Calculated properties

| Formula | Case | Theory | Remark | Result |
|---|---|---|---|---|
| gas-phase dissociation InMe2(GeH3)⁺ → InMe(GeH3) + CH3⁺ | - | ωB97M-V//ωB97X-D3(BJ) | not checked against measurements | reaction energy for dissociation at 0 K 4.54 eV |
| clean Rh(111) | C atom (bonded to 3 H and C; one of 2 alike) of intact adsorbed iPrOH, at a coverage of 1.01/nm² | PBEsol ΔSCF on r2SCAN+rVV10 geometries | - | binding energy Eb of the carbon 1s level with respect to the Fermi energy after calibration to one experimental line 284.38 eV |
| amorphous In2O3 | In atom (bonded to 5 O at 2.08 to 2.20 Å), defect-free, quenched sample 1 | LAK on r2SCAN geometries | such values missed their lab check, which had only other elements; a learned potential made the glass | C_Q(¹¹⁵In) 112 MHz |
| amorphous SiO2 with 4.1 OH/nm² | reaction O-H* + Ru(dmpd)2 → O-Ru(dmpd)* + Hdmpd (Ru(dmpd)2 = bis(2,4-dimethylpentadienyl)ruthenium) at a full inhibitor layer of bis(dimethylamino)dimethylsilane (bound by SiMe2(NMe2)2 + H* → SiC4H12N* + C2H7N; 2.1 per nm²), lateral cell area 1.45 nm², under 10 Pa of gas | transition-state theory on optB88-vdW//r2SCAN+rVV10 | not checked against measurements; one patch of a glass that a learned potential made; the separated products may be too high; the slab has a lower form; with estimated vibrations | Arrhenius activation energy for desorption of the gaseous product at 250 °C 0.97 eV; log10(k_des/s⁻¹) of the gaseous product at 250 °C 10.4 |